Computed values

compound & symmetry & system & functional & remark & result \\
\hline
thortveitite (scandium pyrosilicate) & - & C$_{Si}$, 1 in every 6 substituted & WC & doubtful: it includes the strain energy of another functional's geometry & ΔE$_{sub}$ 6.08 eV \\
ordered Hf$_{0.75}$Ti$_{0.25}$ZrO & P3m1 & - & DFT (r2SCAN) & - & C33 308.5 GPa; C44 110.6 GPa; excess enthalpy over a mechanical mixture of P3m1 HfZrO and P3m1 TiZrO 5.237 meV/atom; VRH Poisson's ratio 0.253; aggregate compressional wave velocity V$_{P}$ 5.917 km s⁻¹; shear sound speed (polycrystalline) 3.404 km s⁻¹ \\
rhombohedral lanthanum cobalt manganese oxide & - & In$_{Mn}$, 1 in every 4 substituted & r2SCAN+rVV10 & - & density of states within about 0.4 eV of the Fermi energy 0.188 states/eV per atom; spin polarization near the Fermi level -83.31 %; net spin magnetisation per cell 22 μB; largest atomic spin magnetic moment 2.808 μB \\
KScO2 & P63/mmc & S substituting for O, 1 in 16 & hybrid DFT (HSE06) & - & theoretical max. energy gap near E$_{F}$ 4.604 eV; theoretical gap between the highest occupied and lowest unoccupied levels 4.604 eV \\
FeHf$_{2}$N$_{2}$ & I4/mmm & - & DFT (r2SCAN) & - & density 12.52 g/cm3; nearest-neighbor distance averaged over all atoms 2.058 Å; average distance between Fe and its 2 nearest neighbours 1.943 Å \\
CuRuZn$_{2}$ & R$\bar{3}$m & - & SevenNet-l3i5 (machine-learned potential) & - & C44 29.61 GPa; VRH Poisson's ratio 0.383; aggregate compressional wave velocity V$_{P}$ 4.757 km s⁻¹; shear sound speed (polycrystalline) 2.068 km s⁻¹; Θ$_{D}$ (elastic) 289.8 K \\
Sc2InAlN4 & P4/mmm & neutral In vacancy, 32-atom cell, from the pure elements & TM & doubtful: it includes the strain energy of another functional's geometry & formation energy 4.08 eV \\
RhRu$_{2}$ & P$\bar{3}$m1 & - & DFT (PBEsol) & - & mean atomic volume 13.4 Å^3/atom \\
CaFNSr & R3m & (11$\bar{2}$0) surface, 7.2 Å slab & sX-LDA & - & theoretical direct band gap 1.042 eV \\
ordered KPbAs$_{0.5}$Sb$_{0.5}$ & P3m1 & (11$\bar{2}$0) surface, 6.6 Å slab & DFT (PBEsol) & - & E$_{surf}$ 0.33 J/m2 \\
ordered NiBr$_{1.25}$Cl$_{0.75}$ & P1 & - & r2SCAN+rVV10 & - & excess enthalpy over a mechanical mixture of P21/c NiCl$_{2}$ and P21/c NiBr$_{2}$ 3.343 meV/atom \\
Ir$_{9}$Nb$_{2}$Rh & P4/mmm & Au$_{Rh}$, 1 in every 4 substituted & DFT (PBEsol) & - & density of states within about 0.4 eV of the Fermi energy 0.759 states/eV per atom \\
Al$_{5}$Mn & P2$_{1}$/m & V$_{Al}^{×}$ (site 4 of 4), 36-atom supercell & DFT (PBEsol) & - & density of states within about 0.4 eV of the Fermi energy 0.584 states/eV per atom; spin polarization near the Fermi level -12.18 %; net spin magnetisation per cell 2.455 μB; largest atomic spin magnetic moment 1.373 μB \\
CaFHO & Pmn2$_{1}$ & - & r2SCAN+rVV10 & - & ΔH$_{f}$ -2.87 eV atom⁻¹ \\
N$_{7}$NbTi$_{3}$Zr$_{3}$ & R3m & Hf$_{Zr}$ (site 2 of 3), 16.7% Hf substitution & BEEF-vdW & - & density of states within about 0.4 eV of the Fermi energy 0.410 states/eV per atom \\
P$_{4}$PdSr$_{3}$ & Immm & Ca$_{Sr}$ (8-fold site), 1 in every 12 substituted & SevenNet-0 (machine-learned potential) & - & ΔE$_{sub}$ 0.19 eV \\